Computed values

| Crystal | System | Method | Remark | Average effective coordination number of Ta | Average Ta bond length [Å] | Average net Bader charge per Ta atom [e] | Mean number of cations bound to NH2 | Mean bond length of NH2 [Å] | Mean Bader charge of NH2 [e] |
|---|---|---|---|---|---|---|---|---|---|
| a free-standing (001) film of 6 cation layers cut from polar orthorhombic (Pca21) HfO2 | polar axis c, 1×2 cell, with 2 × (OH⁻ added on the positive face and H⁺ added on the negative face), doped with 1 Ta for Hf and 1 N for O per 52 Å² cell, dopants in the outermost cation layer at the polarization's negative face | r2SCAN+rVV10 | not checked against measurements; includes a lasting rearrangement of the host | 4.8 | 1.948 | 2.85 | 2 | 2.30 | -0.62 |